First-principles data

- ZrSi2 (Cmcm, orthorhombic), osmium in an interstitial position: r²SCAN Bader charge of Os -2.79 e, magnetic moment of Os 0 μB, relaxation volume 18.9 Å³, shortest Os-Si distance 2.31 Å, shortest Os-Zr distance 2.94 Å
- MoP (P-6m2, hexagonal), osmium atom occupying a molybdenum lattice site: r²SCAN Bader charge of Os -0.04 e, magnetic moment of Os 0 μB, relaxation volume -1.4 Å³, shortest Os-P distance 2.46 Å, shortest Os-Mo distance 3.14 Å
- Mo3Si (Pm-3n, cubic), vacancy-mediated osmium diffusion, on the Mo sublattice, in a pair with one Mo vacancy: r²SCAN Bader charge of Os (at the transition state) -1.12 e, magnetic moment of Os (at the transition state) 0 μB, relaxation volume (at the transition state) -3.1 Å³, shortest Os-Mo distance (at the transition state) 2.47 Å, shortest Os-Si distance (at the transition state) 2.55 Å
- Al3Sc (Pm-3m, cubic), osmium atom occupying an aluminum lattice site: r²SCAN Bader charge of Os -3.76 e, magnetic moment of Os 0 μB, relaxation volume -3.1 Å³, shortest Os-Al distance 2.75 Å, shortest Os-Sc distance 2.93 Å